First-principles data

| Formula | Case | Method | Remark | Result |
|---|---|---|---|---|
| adsorbed SiH3N(CH3)2 on the Si-terminated (011) surface of MnP-type RhSi (axis convention b < a < c) | - | RPBE//rev-vdW-DF2 | the same calculation in rev-vdW-DF2 missed its lab check; some starts fell apart, so it may be short-lived | adsorption energy, with more negative values meaning stronger binding -0.62 eV; E_f (vs. CH4(g), NH3(g), SiH4(g), H2(g)) 1.51 eV |
| hexafluorobutadiene adsorbed on Si(110), with one H on each top Si atom | coverage 0.80 per nm², intact | r2SCAN+rVV10 | not checked against measurements | Ead (negative values indicate attraction to the surface) -0.33 eV |
| Cl atom adsorbed on the clean Au(111) surface | coverage 0.86 per nm² | RPBE | the same calculation in r2SCAN+rVV10 missed its lab check; the real surface's reconstruction is left out | Ead (negative values indicate attraction to the surface) -2.11 eV; adsorption energy relative to ½ Cl2 -0.81 eV |
| BuOH adsorbed on bare monoclinic WO3(001) | coverage 0.92 per nm², intact | ωB97M-V//r2SCAN+rVV10 | - | Ead (negative values indicate attraction to the surface) -1.53 eV |
| SiH3N(CH3)2 adsorbed on Si-terminated tetragonal MoSi2(112) precovered with 12.1 O per nm² | 1.24 nm² cell | r2SCAN+rVV10//rev-vdW-DF2 | the same calculation in rev-vdW-DF2 missed its lab check on clean surfaces; the surface itself rearranges; the layer has a lower arrangement that the search missed; may include a further rebuilding of the surface | adsorption energy, with more negative values meaning stronger binding -1.56 eV; E_ads − E_ads(clean surface), positive if weaker -0.18 eV |
| Hf(OiPr)4 adsorbed on amorphous Al2O3 with 7.2 OH per nm² | coverage 0.45 per nm², intact | r2SCAN+rVV10 | not checked against measurements; one small patch, and a learned potential made the glass; counts from the monomer, though the vapour can be largely dimers; the surface is metastable, as it has a lower form | Ead (negative values indicate attraction to the surface) -2.72 eV |
| AlMe3 adsorbed on β-Si3N4(0001) with 6.0 OH and 6.0 NH per nm² | coverage 0.67 per nm², intact | ωB97M-V//r2SCAN+rVV10 | not checked against measurements; counts from the monomer, though the vapour can be largely dimers; the surface is metastable, as it has a lower form | Ead (negative values indicate attraction to the surface) -1.18 eV |
| CH3I adsorbed on the Si/Ti-terminated Ti5Si3(0001) surface | - | optB88-vdW//rev-vdW-DF2 | the same calculation in rev-vdW-DF2 missed its lab check; the program warned about an electronic state; some starts fell apart, so it may be short-lived | adsorption energy, with more negative values meaning stronger binding -1.22 eV; E_f [CH4(g)/HI(g)/H2(g) reference] -0.59 eV |